Calculated properties

Crystal, Symmetry, Case, Method, Remark, "Equilibrium activation energy of diffusion by Co vacancies, from its most stable site (Co-rich) [eV]", "Equilibrium activation energy of diffusion by Si vacancies, from its most stable site (Co-rich) [eV]", "Equilibrium activation energy of diffusion by Co vacancies, from its most stable site (Si-rich) [eV]", "Equilibrium activation energy of diffusion by Si vacancies, from its most stable site (Si-rich) [eV]"
CoSi2, No. 225, "Rh impurity, chemical-potential range limited by precipitation of the pure elements or by vacancies forming spontaneously, without other compounds as competing phases", PBEsol on r²SCAN geometries, the same calculation in r2SCAN missed its lab check; this route is in doubt, 5.64, 3.92, 2.96, 6.45